We ran r²SCAN on YHfN2(10-14) surface (space group R-3m, #166) (slab: large) and found that its adsorption energy of NH3 calculated with the r²SCAN functional is -0.78 eV.